Crystal & Space group & Method & Result \\
\hline
ScPd₇As₂ & No. 139 & DFT (r2SCAN) & average Bader volume per Sc atom 10.0 Å^3; average Bader volume per Pd atom 17.6 Å^3; average Bader volume per As atom 14.8 Å^3 \\
Rb₂Cr₃MoF₁₂ & No. 12 & r²SCAN+U & F 2p orbital occupancy per atom 5.7; centre of gravity of the occupied F 2p states with respect to the Fermi energy -7.22 eV \\
Mg₂Rh₅InB₂ & No. 127 & DFT (r2SCAN) & electric field gradient V_zz at Mg -0.25 ×10²¹ V/m²; η of the EFG at Mg 0.41; Mg NQCC (absolute value) 1.19 MHz; highest zero-field quadrupole resonance frequency of the Mg nuclei 0.347 MHz; electric field gradient V_zz at In 3.99 ×10²¹ V/m²; η of the EFG at In 0.00 \\
Sc₂RuCu & No. 225 & DFT (r2SCAN) & absorption cross section per unit volume of a small sphere in water from 400 to 700 nm 19 μm²/μm³; absorption cross section per unit volume of a small sphere in water from 700 to 1350 nm 5.2 μm²/μm³ \\